Crystal & Case & Theory & Remark & Transition level above valence band of 4H-SiC (+4/0) [eV] \\
\hline
Si vacancy with added 2 H near the interface of SiO2 on the polar faces of 4H-SiC & 0.7 Å deep in 4H-SiC, interface 1, Si-face (0001) 4H-SiC/SiO2 & HISS & one site in one model; the passivant doesn't stay bonded at the defect; the defect moves or rebonds away from this site; includes a wider rearrangement of the stack; its depth differs with its charge; a broken-symmetry spin state; the same calculation in HSE06 missed its lab check & 0.34 \\